GFN1-xTB (tight binding) run on InB3N4 [P-43m], +2% (111) biaxial strain finished: E_strain = 9.570 meV/atom, average in-plane stress (σxx + σyy)/2 (tensile > 0) = 9.151 GPa
r2SCAN+rVV10 run on In3Ni2 [P-3m1], +2% (11-20) biaxial strain (remark: doubtful) finished: E_strain = 8.150 meV/atom
HSE06+D3(BJ) run on Bi2In2Se5 [P-3m1], -3% (0001) biaxial strain finished: E_strain = 13.60 meV/atom, average in-plane stress (σxx + σyy)/2 (tensile > 0) = -3.232 GPa
PET-OMat-S (machine-learned potential) run on TlSbF6 [R-3m], under +3% shear between [1-100] and [11-20] finished: E_strain = -0.816 meV/atom, shearing stress (τ) = 0.122 GPa
r2SCAN run on GaAuZr [F-43m], [001] axis strained uniaxially by +0.75% finished: E_strain = 0.354 meV/atom, axial stress under uniaxial loading (tensile positive) = 0.759 GPa
PBEsol run on Ge2STe [Cm], -1% (001) biaxial strain finished: E_strain = 1.131 meV/atom, average in-plane stress (σxx + σyy)/2 (tensile > 0) = -0.814 GPa
r2SCAN run on wurtzite CdS [P63mc], +1.5% biaxial strain in the (11-20) plane, other dimensions held finished: E_strain = 3.961 meV/atom, average in-plane stress (σxx + σyy)/2 (tensile > 0) = 1.905 GPa
PBEsol run on SnMgN2 [I-42d], [100] axis strained uniaxially by +1% finished: E_strain = 0.342 meV/atom, axial stress under uniaxial loading (tensile positive) = 0.878 GPa
PBEsol run on Ga2Al2As3Sb [C2], -3% biaxial strain in the (001) plane finished: E_strain = 17.18 meV/atom, average in-plane stress (σxx + σyy)/2 (tensile > 0) = -3.884 GPa
PBEsol+D3 run on beta-HgS, [001] axis strained uniaxially by +0.5% finished: E_strain = 0.011 meV/atom, axial stress under uniaxial loading (tensile positive) = 0.022 GPa
r2SCAN+D3(BJ) run on 3R-In2ZnS4, +0.5% (0001) biaxial strain finished: E_strain = 0.467 meV/atom, average in-plane stress (σxx + σyy)/2 (tensile > 0) = 0.657 GPa
PET-OMAD-S (machine-learned potential) run on AlPS4 [I-4], -1% (001) biaxial strain finished: E_strain = 0.279 meV/atom, average in-plane stress (σxx + σyy)/2 (tensile > 0) = -0.204 GPa